Simulation summary

At the DFT (PBEsol) level, trigonal AlGaInP₃ in P3m1 (ε_biax = +1% in the (101̄0) plane) shows an energy relative to the unstrained cell of 2.012 meV/atom and a mean in-plane stress, positive in tension of 1.505 GPa.
At the DFT (PBEsol) level, rhombohedral Zr₃Ge₃N₈ in R3 (ε_biax = +2% in the (0001) plane) shows an energy relative to the unstrained cell of 6.130 meV/atom and a mean in-plane stress, positive in tension of 3.495 GPa.
According to PBE+D3(BJ), hexagonal lanthana ((0001) biaxial strain, ε_∥ = +3%, ε_⊥ = 0) has an energy relative to the unstrained cell of 27.76 meV/atom and a mean in-plane stress, positive in tension of 8.415 GPa.
According to DFT (PBE), monoclinic hafnium titanate in Pc (under uniaxial strain of +1% in the [100] direction, other dimensions fixed) has an energy relative to the unstrained cell of 1.023 meV/atom and a uniaxial stress, positive in tension of 3.432 GPa.
At the SevenNet-0+D3(BJ) (machine-learned potential) level, orthorhombic Li₃NaH₄ in Pmmm (ε_biax = -1.5% in the (100) plane) shows an energy relative to the unstrained cell of 1.478 meV/atom and a mean in-plane stress, positive in tension of -1.858 GPa.
According to DFT (PBEsol), orthorhombic In₄As₃Sb in Amm2 (ε_biax = -1.5% in the (001) plane) has an energy relative to the unstrained cell of 2.990 meV/atom and a mean in-plane stress, positive in tension of -1.079 GPa.
At the PBE+D3 level, trigonal Te in P3121 (+2% uniaxial strain along [11-20], other dimensions held) shows an energy relative to the unstrained cell of 1.857 meV/atom and a uniaxial stress, positive in tension of 0.838 GPa.
According to MACE-MPA-0 (machine-learned potential), HfCo6Ge3Si3 in P-6m2 (+1.5% uniaxial strain along [11-20], other dimensions held) has an energy relative to the unstrained cell of 2.731 meV/atom and a uniaxial stress, positive in tension of 4.495 GPa.
According to PET-OMAD-S (machine-learned potential), GeSi2N4 in Pm (-1.2% biaxial strain in the (100) plane) has an energy relative to the unstrained cell of 4.072 meV/atom and a mean in-plane stress, positive in tension of -4.950 GPa.
At the PET-MAD-S 1.6 (machine-learned potential) level, BaSrTiSnO6 in F-43m (-1.5% biaxial strain in the (001) plane) shows an energy relative to the unstrained cell of 6.654 meV/atom and a mean in-plane stress, positive in tension of -5.606 GPa.
At the PET-OMat-S (machine-learned potential) level, monoclinic NiCo₂FeB₂ in Cm (ε_biax = +1% in the (001) plane) shows an energy relative to the unstrained cell of 2.216 meV/atom and a mean in-plane stress, positive in tension of 3.996 GPa.
According to DFT (PBE), trigonal Bi₄Mg₄SrBa in P3̄m1 (under uniaxial strain of +2.4% in the [11̄00] direction, other dimensions fixed) has an energy relative to the unstrained cell of 3.593 meV/atom and a uniaxial stress, positive in tension of 1.408 GPa.
According to PBE+D4, rhombohedral magnesium iodide in R3̄m (ε_biax = -1.6% in the (0001) plane) has an energy relative to the unstrained cell of 3.399 meV/atom and a mean in-plane stress, positive in tension of -1.031 GPa.
At the PET-OMat-S+D3(BJ) (machine-learned potential) level, trigonal calcium nitride hydride in P3̄m1 (under uniaxial strain of -3% in the [0001] direction, other dimensions fixed) shows an energy relative to the unstrained cell of 4.996 meV/atom and a uniaxial stress, positive in tension of -3.497 GPa.
At the MACE-MPA-0 (machine-learned potential) level, hexagonal Sn₂Fe₃La in P6/mmm ((0001) biaxial strain, ε_∥ = +1.6%, ε_⊥ = 0) shows an energy relative to the unstrained cell of 6.612 meV/atom and a mean in-plane stress, positive in tension of 3.275 GPa.
According to SevenNet-0 (machine-learned potential), rhombohedral CoMnNb₂Sb₂ in R3m (ε_[112̄0] = -1.5%, uniaxial) has an energy relative to the unstrained cell of 0.960 meV/atom and a uniaxial stress, positive in tension of -1.115 GPa.